Simulation summary

Within DFT-PBEsol, ScAlN$_{2}$ (11-20) (P3m1, No. 156) (6.7 Å film) is found to have an electron affinity of 2.18 eV.
CsGaS$_{2}$-mC16 (001) (C2/c, No. 15) (5.5 Å film) was studied in vdW-DF-cx, where its electron affinity equals 2.38 eV.